Simulation summary

Task: estimate the r²SCAN result for Ti4Be5Si3 in P2.
Answer: phonon-limited resistivity at 300 K along the most conductive direction (r2SCAN, with any spin-orbit correction) 16.31 micro-ohm cm

Q: What does r²SCAN+rVV10 give for Cs3In5F12 in P-4m2 (no spin)?
A: The ΔE_f is -2.6 eV per atom.

Task: estimate the HSEsol result for BeHgSi₂As₄ in #82.
Answer: magnetic moment per atom 0.0 μB/atom

Q: What does r²SCAN give for Cs₂PbSi in #88 (temperature: 300)?
A: The largest principal value of the r2SCAN BTE lattice thermal conductivity tensor at 300 K is 0.23 W m-1 K-1, the directionally averaged lattice thermal conductivity κ_l at 300 K for a monoisotopic composition (Peierls–Boltzmann equation, r2SCAN) is 0.22 W m-1 K-1, the fractional four-phonon contribution to the inverse lifetime of heat-carrying phonons at 300 K from Boltzmann transport theory at the r2SCAN level is 8.8 %, the MFP below which phonons contribute 50% of κ_lat at 300 K (r²SCAN, BTE) is 17.4 nm, the κ_lat along the a axis at 300 K from the phonon Boltzmann equation in r2SCAN is 0.23 W m-1 K-1 and the b-axis lattice thermal conductivity at 300 K from the Boltzmann transport equation with r2SCAN is 0.23 W m-1 K-1.